Crystal  Case  Method  Remark  Result
V_O defect in the interface region of a-SiO2 on a-InGaZnO4  0.1 Å into the amorphous SiO2 from interface 2, at a site bonded to 2 In + 1 Si  r²SCAN  one site in one model; a metastable level in HSE06; the same calculation in HSE06 missed its lab check  transition level above valence band of amorphous InGaZnO4 (+1/0) 0.47 eV
interstitial O atom in the vicinity of the a-Al2O3/a-InGaZnO4 interface  2.3 Å into the amorphous Al2O3 from interface 1, bonded to 1 Al + 1 In + 1 O at charge +1, bonded to 2 Al + 1 In at charge -2  TASK  one site in one model; a metastable level in HSE06; the glass itself may hold the carrier; includes a wider rearrangement of the stack; the defect moves or rebonds away from this site; not converged with the cell's size; the same calculation in HSE06 missed its lab check  transition level above valence band of amorphous InGaZnO4 (0/-1) 0.59 eV; transition level above valence band of amorphous InGaZnO4 (-1/-2) 0.70 eV